Calculations on a Zn atom (in C2H5Zn; bonded to C, and to 2 O of the surface) of reacted ZnEt2 (split into C2H5Zn (on O) and C2H5 (on Al)) on pristine surface of amorphous Al₂O₃ (coverage 0.90 × 10¹⁴ cm⁻²) with PBEsol ΔSCF on r2SCAN+rVV10 geometries (remark: not checked against measurements; one small patch, and a learned potential made the glass; other products may be lower) yield a Zn 2p3/2 binding energy shift with respect to the Zn atom bonded to 2 C in ZnEt2 vapour of -0.66 eV.

With DD-r2SCAN, we obtain for a defect pair of a substitutional magnesium impurity and a hydrogen interstitial in cubic diamond (C) (total magnetic moment 2 μB for q = +1 and 1 μB for q = 0) a donor level (0/+1) above Ev of 1.30 eV and a donor ionization energy (0/+1) of 4.28 eV.

With r2SCAN on HSE06 geometries, we obtain for a defect pair of gallium-site iron and gallium-site lithium in GaN (charge -1, spin 3, about Cs symmetry, nucleus: N with 3 Ga at 1.94 to 1.95 Å, 3.31 Å from the atom with the most spin) (remark: a state with opposed spins is lower; not HSE06's ground state; in a test radical the isotropic part was over 25% off the all-electron value) an a_iso(¹⁴N) of 8.29 MHz and a nitrogen-14 anisotropic hyperfine parameter (A∥ − a)/2 of 5.58 MHz.

Calculations on the reaction Si-O + NH3 → Si-NH2 + H-O of one molecule with one Si-O bond in amorphous CaMgSi2O6 (lowest found in a search over such bonds) with r2SCAN on r2SCAN+rVV10 geometries (remark: the same calculation in r2SCAN+rVV10 missed its lab check on reaction energies; a learned potential made the glass; the search is unsure in glasses with a metal) yield an overall reaction energy from the free gas molecule and guest-free glass to the product (negative if downhill) of 0.18 eV.

With PBEsol (partly with r2SCAN force constants) + T-matrix and Boltzmann transport, we obtain for Pb on Ga's site in β-Ga2O3 (C2/m) (octahedral Ga site, charge +1, no free-carrier scattering, 1e20 defects/cm³) (remark: the same calculation in r2SCAN missed its lab check on dopants that give free carriers; the defect's scattering is probably a little low) an average phonon-defect relaxation rate 1/τ at 1.5 THz, force-constant change only of 0.88 ns⁻¹, an average phonon-defect relaxation rate 1/τ at 2 THz, force-constant change only of 4.1 ns⁻¹, an average phonon-defect relaxation rate 1/τ at 3 THz, force-constant change only of 36 ns⁻¹, an average phonon-defect relaxation rate 1/τ at 4 THz, force-constant change only of 40 ns⁻¹ and an average phonon-defect relaxation rate 1/τ at 6 THz, force-constant change only of 45 ns⁻¹.

With r²SCAN, we obtain for the P-4m2 phase of InAlP₂ with magnesium substituted for 6.25% of its indium atoms (6.8×10²⁰ dopants per cm³) (ordered alloy host at its undoped r2SCAN lattice constants, with a periodic neutral impurity array) (remark: the same calculation in HSE06 missed its lab check) a relative spin-orbit correction to the hole conductivity mass (host bands held rigid, equal hole density) of 3 %.

Calculations on [Hg(C₃H₃O₄)(H₂O)₄]+ in aqueous media (distorted trigonal bipyramidal, singlet, ligand bound by 1 carboxyl O, protonated at carboxyl O; ligand, in any protonation state: malonate) with ωB97M-V/SMD//B3LYP-D4 with no outer waters yield an IAO charge on Hg of 1.48 e, a total IAO charge on the malonate ligand of -0.73 e, a mean q_IAO per H₂O ligand of 0.06 e and a highest IAO charge on any H atom of 0.437 e.

With r²SCAN, we obtain for one impact of a neutral 35 eV Ar atom on rearranged form of bare β-Si3N4(0001) (incident along the normal, aimed at a point 0.1 Å from the highest Si atom, on a line that passes 0.10 Å from Si 0.6 Å below the top and 1.66 Å from N at the top, slab at 0 K) (remark: not checked against measurements; one trajectory, not a mean) a permanent energy change of the relaxed substrate and any sputtered or scattered species at rest, referenced to the unbombarded substrate and free projectile of 0.68 eV.

Calculations on the elementary step Al(CH₃)ClF* → Al(CH₃)Cl* + F* at the Al/Ru-terminated (110) surface of RuAl with rev-vdW-DF2 (remark: this method missed its lab check; no saddle was found on the path; the top lies below the separated reactants or products) yield an E_max(proposed path) − E(adsorbed reactant) of 0.54 eV and a barrier along the proposed path, relative to the gas-phase reactant of -1.41 eV.

Calculations on the Au/o-Hf₀.₅Zr₀.₅O₂/Au stack in short circuit ((001)-oriented Pca2_1 film, (110)-oriented metal) (8 cation planes thick, ordered alloy, fcc Au strained to the oxide's in-plane lattice, abrupt single-domain model, P relative to fluorite (cubic), interface that P is directed away from) with r2SCAN+rVV10 (remark: not checked against measurements; the electrode is strained by up to 6.0%; an electrode reconstructed; the film reconstructed here) yield an area-normalised count of contacts from film hafnium to electrode gold of 2.5 per nm², a shortest distance from a film hafnium atom to an electrode gold atom of 3.37 Å and an avg. contact length, film Hf to electrode Au of 3.50 Å.

With RPBE on rescaled PBEsol geometries, we obtain for the loosely packed step along the [11-2] direction on the (111) facet of NiSi₂ (fluorite structure, unreconstructed, full Si-Ni-Si trilayer termination, single-layer step on vicinal (375), terrace width 9.5 Å, most stable edge in PBEsol at midpoint chemical potentials, lowest-coordinated edge atom 5-fold Si, 1 excess Si per period relative to bulk and terraces) (remark: the same calculation in r2SCAN+rVV10 missed its lab check) a step formation energy per period at chemical potentials midway between the elemental limits of 1048 meV, a step formation energy β per unit length (chemical potentials halfway between the elemental limits) of 156.3 meV/Å, a step formation energy per period in the Ni-rich limit (μ_Ni of pure Ni) of 1282 meV and a step formation energy per period in the Si-rich limit (μ_Si of pure Si) of 814 meV.

Calculations on nitrogen-site zinc in tetragonal TiTaN₂ (I4₁/amd) (alloy with an ordered atomic arrangement) with RPBE on r2SCAN geometries (remark: not checked against measurements) yield a heat of solution of zinc (references: bulk Zn, N₂) of 5.97 eV.

Calculations on the reaction Si2H6* → SiH3SiH2* + H* on Ru(0001) precovered with 2.5 acac per nm² (1.59 nm² cell, acac: acetylacetonate) with optB88-vdW//rev-vdW-DF2 (remark: the same calculation in rev-vdW-DF2 missed its lab check on clean surfaces' barriers; any barrier to entering the layer is left out) yield a transition-state energy relative to the gas-phase reactant of -3.98 eV.

Calculations on SiH₄/NbSi₂(10-12) (Si termination, N(CH₃)₂ precoverage 3.9 nm⁻²) (slab area 1.53 × 10⁻¹⁴ cm² per cell) with r2SCAN+rVV10//rev-vdW-DF2 (remark: the same calculation in rev-vdW-DF2 missed its lab check on clean surfaces; the layer rearranges into a higher form than its reference, and a lower one may exist; it may split as it lands) yield an adsorption energy (negative values indicate binding) of -0.35 eV.

Calculations on an O atom (bonded to 2 Ga and 1 Zn; 2.80 Å from the defect) at interstitial H (charge -1; as H on metal; nearest metals Zn at 1.6 Å, In at 2.0 Å, Zn at 2.7 Å, Zn at 2.8 Å and Zn at 3.1 Å) in amorphous In-Ga-Zn oxide (In:Ga:Zn = 4:2:3) with r²SCAN (remark: such values missed their lab check; a learned potential made the glass; usually not the lowest form at this charge; includes a lasting rearrangement of the glass) yield a nuclear quadrupole coupling constant C_Q of ¹⁷O of 5.29 MHz and a η (EFG) of 0.38.

Calculations on interstitial H near the interfaces of ZrO₂ over SiO₂ on Si(001) (first SiO₂/ZrO₂ interface (no. 2), 0.7 Å into the amorphous SiO₂, 1 O bonding in the +1 charge state, 1 Si bonding in the -1 charge state) with HISS (remark: one site in one model; includes a wider rearrangement of the stack; its depth differs with its charge; the same calculation in HSE06 missed its lab check) yield an energy of the +1/-1 charge transition level above the valence-band maximum of silicon of 0.61 eV.

With HSE, we obtain for interstitial oxygen close to the interface of amorphous Al₂O₃ with the (001) face of In₂O₃ in the bixbyite structure (0.4 Å into the amorphous Al2O3 from interface 2, bonded to 2 Al + 1 In at charge +2, bonded to 4 Al at charge -2, Fermi level at the VBM of bixbyite In2O3, against O2 molecules) (remark: one site in one model; the defect moves or rebonds away from this site; not checked against measurements) an E^f (q = 0) of 1.27 eV.

With DD-r2SCAN, we obtain for lanthanum-site nickel in hexagonal La₂O₃ (total magnetic moment 4 μB for q = +1 and 3 μB for q = 0) (remark: the same atoms are lower as another defect; the host itself traps this carrier about as well) a donor level (0/+1) above Ev of 1.24 eV and a donor ionization energy (0/+1) of 4.79 eV.

With PBEsol ΔSCF on r2SCAN+rVV10 geometries, we obtain for a surface Hf atom (bonded to 5 O and F, and to F of the adsorbate; 3.3 Å below the adsorbate-free surface's top heavy atom) beside intact adsorbed SiF4 on am-HfO₂ with a surface F concentration of 6.7 at./nm² (coverage 0.84 × 10¹⁴ cm⁻²) (remark: its lab check passed, but had no case like this; one small patch, and a learned potential made the glass; the surface is metastable, as it has a lower form; a bond of the surface opens; less sure for a transition metal in a compound) a Hf 4f7/2 relative binding energy (substrate line set to zero) of 0.60 eV.

With r²SCAN, we obtain for amorphous Mo₂C with one added Zr atom (relaxation started from the biggest holes in the network, averaged over sites) (remark: this method missed its lab check; a learned potential made the glass; other atoms move most in some hops; single hops understate the barrier to diffusion) a lowest hopping barrier (single jump) of 3.52 eV and a saddle-point energy of the lowest-barrier hop relative to bulk Zr of 3.61 eV.

Calculations on a Zn atom (with a share of the trapped electrons; neighbours O at 1.98, 2.04 and 2.09 Å; nearest metal Zn at 2.44 Å; 2.46 Å from the defect) at interstitial H (charge -1; as a hydroxyl; nearest metals Zn at 2.4 Å, Zn at 2.5 Å, Zn at 2.5 Å, Zn at 2.8 Å and Zn at 3.1 Å) in amorphous GaZnO_x (Ga/Zn = 1/5) with HSE06 on r2SCAN geometries (remark: such values missed their lab check; a learned potential made the glass; it may ionize in a larger cell; metals trap two of the electrons, and in HSE06 such forms are almost never as stable as charge +1) yield a ⁶⁷Zn NMR quadrupolar coupling parameter C_Q of -15.0 MHz and a η (EFG) of 0.34.

Calculations on gaseous WO2H2 (name: dihydridodioxotungsten) with G0W0@ωB97X-D3(BJ)//ωB97X-D3(BJ) (remark: not checked against measurements) yield a negative of the energy of occupied level 7 relative to vacuum, counted from the highest, degenerate levels grouped of 14.5 eV, a negative of the energy of occupied level 8 relative to vacuum, counted from the highest, degenerate levels grouped of 15.0 eV and a negative of the energy of occupied level 9 relative to vacuum, counted from the highest, degenerate levels grouped of 28.9 eV.

Calculations on a C atom (in C7H9O2Si; bonded to 3 H and O) of the adsorbed product of the step O-SiPh(OMe)2* + H2O → O-SiPh(OH)(OMe)* + MeOH (earlier: SiPh(OMe)3 binds at O-H and loses OMe as MeOH) on α-cristobalite SiO₂(101) surface with 4.9 single silanol groups per nm² (coverage 0.61 × 10¹⁴ cm⁻²) with PBEsol ΔSCF on r2SCAN+rVV10 geometries (remark: not checked against measurements; the product may have lower forms) yield a C 1s binding energy shift with respect to C bonded to 3 H and O in gaseous PhSi(OMe)3 of -0.18 eV.

Calculations on a Zn atom (bonded to 4 O; 3.32 Å from the defect) at an O vacancy with one H 3.9 Å away (charge -1; as H on metal; the missing O was bonded to 4 Zn; the metals nearest to the vacant site are Zn at 1.6 Å, Zn at 1.8 Å, Zn at 1.9 Å, Zn at 2.1 Å and Zn at 2.9 Å) in amorphous Ga-Zn oxide (Ga:Zn = 1:2) with LAK on r2SCAN geometries (remark: such values missed their lab check; a learned potential made the glass; it may ionize in a larger cell; metals trap two of the electrons, and in HSE06 such forms are almost never as stable as charge +1; the sign means little, as η is near 1) yield a ⁶⁷Zn NMR quadrupolar coupling parameter C_Q of 31.5 MHz.